Computed values

## cubic Mo3Ir (space group Pm-3n, No. 223)
DFT (LDA) results
electronic density of states near the Fermi level (within about 0.4 eV): 1.115 states/eV per atom

## hexagonal Ir2SnGe (space group P-6m2, No. 187), 1 + 1 superlattice
SOGGA results
electronic density of states near the Fermi level (within about 0.4 eV): 0.365 states/eV per atom
Hill-averaged shear modulus G_H: 57.80 GPa
E_VRH: 157.8 GPa
highest Γ-point phonon frequency of the simulation cell: 194.9 cm^-1
VRH Poisson's ratio: 0.365
polycrystalline longitudinal elastic wave velocity v_l: 4.455 km/s

## LuSe (space group P63/mmc)
DFT (r2SCAN) results
electronic density of states near the Fermi level (within about 0.4 eV): 0.338 states/eV per atom

## TaMnNi2 (space group I4/mmm)
WC results
electronic density of states near the Fermi level (within about 0.4 eV): 0.784 states/eV per atom
electron spin polarization in an energy window around E_F: -27.62 %
max. atomic spin moment m_s: 2.242 μB

## Ir4GaSn2Pb (space group P-6m2), 1 + 1 superlattice
vdW-DF-cx results
electronic density of states near the Fermi level (within about 0.4 eV): 0.484 states/eV per atom

## tetragonal Zr2WGe2 (space group P4/mbm, No. 127)
TPSS results
electronic density of states near the Fermi level (within about 0.4 eV): 0.355 states/eV per atom

## monoclinic OsRuAl4 (space group P21/c, No. 14), 2 + 2 superlattice
hybrid DFT (HSE06) results
remark: doubtful: differences from other cells or methods may come from unequal k-meshes, smearings or other settings
electronic density of states near the Fermi level (within about 0.4 eV): 0.279 states/eV per atom

## trigonal YCu3AsP (space group P3m1, No. 156), 1 + 1 superlattice
DFT (LDA) results
electronic density of states near the Fermi level (within about 0.4 eV): 0.119 states/eV per atom

## Mo2SiGe3 (space group Amm2)
SCAN results
electronic density of states near the Fermi level (within about 0.4 eV): 0.151 states/eV per atom

## tetragonal CoSnPb (space group P4/mbm, No. 127), 1 + 1 superlattice
MS-PBEl results
electronic density of states near the Fermi level (within about 0.4 eV): 0.688 states/eV per atom

## tetragonal TaMoRh2 (space group P4/mmm, No. 123), 4 + 4 superlattice
DFT (PBEsol) results
electronic density of states near the Fermi level (within about 0.4 eV): 0.718 states/eV per atom

## triclinic YScTi4Co2 (space group P-1, No. 2), 2 + 2 superlattice
DFT (r2SCAN) results
electronic density of states near the Fermi level (within about 0.4 eV): 1.190 states/eV per atom

## orthorhombic Sn3Se (space group Pmm2, No. 25)
DFT (r2SCAN) results
electronic density of states near the Fermi level (within about 0.4 eV): 0.395 states/eV per atom

## monoclinic BaEuZn4Si3Ge (space group Cm, No. 8), 2 + 2 superlattice
DFT (PBEsol) results
electronic density of states near the Fermi level (within about 0.4 eV): 0.526 states/eV per atom
electron spin polarization in an energy window around E_F: 57.90 %
max. atomic spin moment m_s: 6.792 μB

## Cu4Ge2Se3S3 (space group Pmm2), 2 + 2 superlattice
DFT (PBEsol) results
electronic density of states near the Fermi level (within about 0.4 eV): 0.174 states/eV per atom

## monoclinic Ti2Co2SiGe (space group P21/m, No. 11), 2 + 2 superlattice
DFT (LDA) results
electronic density of states near the Fermi level (within about 0.4 eV): 0.776 states/eV per atom

## hcp Ag
hybrid DFT (HSE06) results
electronic density of states near the Fermi level (within about 0.4 eV): 0.241 states/eV per atom
Hill-averaged shear modulus G_H: 27.45 GPa
E_VRH: 74.61 GPa
second-order elastic constant C11: 133.0 GPa
second-order elastic constant C12: 79.62 GPa
second-order elastic constant C13: 56.34 GPa
observed: Ag (Fm-3m): shear modulus = 30.3 GPa (293 K, isotropic aggregate), Young's modulus = 81 GPa

## tetragonal TaCoMo (space group P-4m2, No. 115), 2 + 2 superlattice
DFT (r2SCAN) results
electronic density of states near the Fermi level (within about 0.4 eV): 1.076 states/eV per atom
Hill-averaged shear modulus G_H: 69.85 GPa
E_VRH: 191.6 GPa
VRH Poisson's ratio: 0.372
polycrystalline longitudinal elastic wave velocity v_l: 5.202 km/s
speed of sound (shear waves, polycrystal): 2.351 km/s

## tetragonal Ta3Ag (space group P4/mmm, No. 123)
hybrid DFT (HSE06) results
electronic density of states near the Fermi level (within about 0.4 eV): 0.702 states/eV per atom

## cubic Mg2YAg (space group F-43m, No. 216)
WC results
electronic density of states near the Fermi level (within about 0.4 eV): 0.629 states/eV per atom

## TaSe2 (space group R-3m)
DFT (LDA) results
electronic density of states near the Fermi level (within about 0.4 eV): 0.497 states/eV per atom

## tetragonal CrFeIr6 (space group P4/mmm, No. 123), 1 + 1 superlattice
DFT (PBEsol) results
electronic density of states near the Fermi level (within about 0.4 eV): 0.953 states/eV per atom
electron spin polarization in an energy window around E_F: 7.06 %
max. atomic spin moment m_s: 2.634 μB
local orbital moment on the most magnetic species: 0.122 μB

## cubic NbCo4Cu (space group F-43m, No. 216)
WC results
electronic density of states near the Fermi level (within about 0.4 eV): 1.270 states/eV per atom
electron spin polarization in an energy window around E_F: -44.71 %
max. atomic spin moment m_s: 0.732 μB

## tetragonal Sr2Zn2In4SnPb (space group P4mm, No. 99), 1 + 1 superlattice
GAM results
remark: doubtful: the k-mesh, or the interpolation on it, may be too coarse
electronic density of states near the Fermi level (within about 0.4 eV): 0.379 states/eV per atom